Calculations on neutral Ir on the Ga site (IrGa) in intermetallic IrCoGa2 (Fm-3m) (32-site supercell) with r2SCAN meta-GGA yield a density of states N(E) averaged over approximately EF ± 0.4 eV of 0.424 states/eV per atom, a spin polarization ratio near the Fermi energy of 2.08 % and a largest single-site spin moment (m_max) of 1.456 μB.
With r2SCAN+D3(BJ)-ATM, we obtain for the (100) surface of SrScAs (strontium scandium arsenide) (P4/nmm) (film 6.4 angstroms in thickness) (remark: doubtful) a work function φ of 3.1 eV.